{"compound": "YPt2Ge2", "space_group": "C2/m", "method": "DFT-r2SCAN", "reflectance (450 nm) [%]": 42, "reflectance (550 nm) [%]": 47, "reflectance (633 nm) [%]": 54, "reflectance (650 nm) [%]": 55}
{"compound": "SrRhGeSi2", "space_group": "I4mm", "method": "DFT-r2SCAN", "reflectance (450 nm) [%]": 44, "reflectance (550 nm) [%]": 51, "reflectance (633 nm) [%]": 62, "reflectance (650 nm) [%]": 63}
{"compound": "V4Sn2CN", "space_group": "P-3m1", "method": "DFT-r2SCAN", "reflectance (450 nm) [%]": 45, "reflectance (550 nm) [%]": 47, "reflectance (633 nm) [%]": 50, "reflectance (650 nm) [%]": 50}
{"compound": "AgAu2Bi", "space_group": "P4/mmm", "method": "DFT-r2SCAN", "reflectance (450 nm) [%]": 62, "reflectance (550 nm) [%]": 64, "reflectance (633 nm) [%]": 64, "reflectance (650 nm) [%]": 64}
{"compound": "YRhSn", "space_group": "Pnma", "method": "DFT-r2SCAN", "reflectance (450 nm) [%]": 42, "reflectance (550 nm) [%]": 47, "reflectance (633 nm) [%]": 47, "reflectance (650 nm) [%]": 46}
{"compound": "Sr2Ni5Ge4", "space_group": "Fmmm", "method": "DFT-r2SCAN", "reflectance (450 nm) [%]": 42, "reflectance (550 nm) [%]": 48, "reflectance (633 nm) [%]": 47, "reflectance (650 nm) [%]": 48}
{"compound": "LaMgAgGa", "space_group": "F-43m", "method": "DFT-r2SCAN", "reflectance (450 nm) [%]": 54, "reflectance (550 nm) [%]": 60, "reflectance (633 nm) [%]": 64, "reflectance (650 nm) [%]": 64}
{"compound": "Zr6AuSb2", "space_group": "P-62m", "method": "DFT-r2SCAN", "reflectance (450 nm) [%]": 49, "reflectance (550 nm) [%]": 52, "reflectance (633 nm) [%]": 53, "reflectance (650 nm) [%]": 53}
{"compound": "Ca4Pt3", "space_group": "R-3m", "method": "DFT-r2SCAN", "reflectance (450 nm) [%]": 59, "reflectance (550 nm) [%]": 51, "reflectance (633 nm) [%]": 52, "reflectance (650 nm) [%]": 51}
{"compound": "TlCuScSe3", "space_group": "P2_1/m", "method": "r2SCAN+rVV10", "reflectance (450 nm) [%]": 30, "reflectance (550 nm) [%]": 25, "reflectance (633 nm) [%]": 22, "reflectance (650 nm) [%]": 21}
{"compound": "SrMgPt2In", "space_group": "I-4m2", "method": "DFT-r2SCAN", "reflectance (450 nm) [%]": 47, "reflectance (550 nm) [%]": 48, "reflectance (633 nm) [%]": 54, "reflectance (650 nm) [%]": 54}
{"compound": "Na3Tl5", "space_group": "I4/mmm", "method": "DFT-r2SCAN", "reflectance (450 nm) [%]": 76, "reflectance (550 nm) [%]": 87, "reflectance (633 nm) [%]": 87, "reflectance (650 nm) [%]": 87}